First-principles data

At the rev-vdW-DF2 on r2SCAN+rVV10 geometries level, one tantalum atom on a suspended hexagonal BN single layer containing a double vacancy (remark: not checked against measurements; leaving the opening costs more) shows a barrier to pass through the sheet from where it lands of 0.98 eV. At the ωB97M-V//r2SCAN+rVV10 level, the reaction Mo(PhEt)2 → Mo(PhEt)* + PhEt (Mo(PhEt)2 = bis(ethylbenzene)molybdenum) at a full inhibitor layer of butanal (bound by butanal → C4H8O*; 0.9 per nm²) on NH2/NH-terminated amorphous Si3N4 (4.3 NH2/nm², 4.3 NH/nm²) (1.16 nm² supercell) (remark: not checked against measurements; its edge-sharing tetrahedra may be unusually reactive; one patch of a glass that a learned potential made; the separated products may be too high; the slab has a lower form) shows a reaction energy (from the separated reactants to the separated products) of 1.39 eV. According to RPBE ΔSCF on r2SCAN+rVV10 geometries, an O atom (bonded to H and C; donating an H bond to O) of intact adsorbed HCOOH on Ru(0001) slab with an ordered (2×2) overlayer of O adatoms in threefold hcp positions (¼ monolayer) (at a coverage of 0.99/nm²) has a core-level O 1s binding energy (from the Fermi level, calibrated to one measured line) of 533.20 eV. At the B2GP-PLYP-D3(BJ)//ωB97X-D3(BJ) level, the gas-phase dissociative ionization e⁻ + Mo(EtCp)(CO) → Mo(EtCp) + CO⁺ + 2 e⁻ (remark: not checked against measurements; spin-contaminated) shows a thermochemical threshold energy at 0 K of 16.66 eV. According to r2SCAN ΔSCF, an In atom (neighbours O at 2.10, 2.15, 2.23, 2.32 and 2.50 Å; H at 1.77 Å; nearest metal Zn at 2.78 Å; 1.77 Å from the defect) at an O vacancy holding one H (charge -1; as H on metal; the missing O was bonded to 2 In and 1 Ga; nearest metals Ga at 1.7 Å, In at 1.8 Å, In at 2.2 Å, Ga at 3.3 Å and Zn at 3.5 Å) in a-InGaZnO4 model prepared by cooling at 3 K/ps (remark: not checked against measurements; a learned potential made the glass; it may ionize in a larger cell; metals trap two of the electrons, and in HSE06 such forms are almost never as stable as charge +1; without the cell's charged background, about 0.2 eV higher per unit of positive charge) has a core-level In 3d binding-energy shift (relative to its element's mean in the defect-free film) of -0.29 eV. According to r2SCAN+rVV10, SiH3(NSi2H6) adsorbed on dimerized Si(100)-(2×1) surface saturated with one H atom per dimer atom (1.18 nm² supercell) has a change in the cell's dipole moment on adsorption (positive if its positive end points outward) of 0.00 e Å, a zero-point correction to the adsorption energy of 0.03 eV and a harmonic entropy of adsorption (250 °C, 1 bar) of -169 J/(mol K). At the r2SCAN-D4//ωB97X-D3(BJ) level, gaseous HfF4(thf) (name: tetrafluoro(tetrahydrofuran)hafnium) (remark: not checked against measurements; the ion is at best metastable) shows an anion vertical detachment energy of 1.76 eV. At the r2SCAN+rVV10 level, GaN:Sc (33.3 cat%), layered hexagonal structure with the layers fixed flat (lattice-matched in plane to wurtzite (0001), biaxially strained by +2%, one SQS supercell (Ga32Sc16N48)) shows a volume per cation site of 22.99 Å³, a c/a ratio of 1.393 and a mean in-plane stress (positive if tensile) of -10.2 GPa. At the LAK on r2SCAN geometries level, an O atom (bonded to 1 Ga and 2 Zn; 3.68 Å from the defect) at interstitial H (charge -1; as H on metal; nearest metals Ga at 1.7 Å, In at 1.8 Å, Zn at 2.7 Å, In at 3.2 Å and In at 3.3 Å) in amorphous indium gallium zinc oxide with an atomic ratio of In:Ga:Zn = 3:1:1 (remark: such values missed their lab check; a learned potential made the glass; usually not the lowest form at this charge; the sign means little, as η is near 1) shows a quadrupole coupling C_Q of ¹⁷O of 4.46 MHz. According to r2SCAN ΔSCF on r2SCAN+rVV10 geometries, a surface O atom (bonded to 3 Ru; 3.2 Å below the surface's top heavy atom; one of 6 alike) of pristine RuO2 (110) facet has a core-level O 1s binding energy (from the Fermi level, calibrated to one measured line) of 530.16 eV, a core-level O 1s binding-energy shift (relative to the substrate's own line) of 0.80 eV, an initial-state part of the O 1s shift (relative to the substrate's own line) of 0.83 eV and a final-state (screening) part of the O 1s shift (relative to the substrate's own line) of -0.03 eV. According to scalar-relativistic LDA, a neutral As atom interacting with a neutral Tc atom in vacuum (energies in the center-of-mass system, classical scattering by the repulsive branch of the lowest state identified) (remark: not checked against measurements) has a momentum-transfer cross section (at 100 eV) of 4.36 Å², a momentum-transfer cross section (at 300 eV) of 2.78 Å², a momentum-transfer cross section (at 1000 eV) of 1.50 Å² and a momentum-transfer cross section (at 3000 eV) of 0.807 Å². According to rev-vdW-DF2 on r2SCAN+rVV10 geometries, one B atom on free-standing monolayer h-BN with a divacancy (at the transition state for passing through) (remark: changing places with one of the sheet's atoms may be far easier) has a net spin moment of 1 μB.